N2 adsorbed on Ru(0001) precovered with 1.3 hfac per nm² (1.59 nm² cell, hfac: hexafluoroacetylacetonate) was studied in optB88-vdW//rev-vdW-DF2 (remark: the same calculation in rev-vdW-DF2 missed its lab check on clean surfaces; the clean surface's cell may differ in width), where its change in adsorption energy relative to the clean surface (positive = weaker binding) equals -0.07 eV.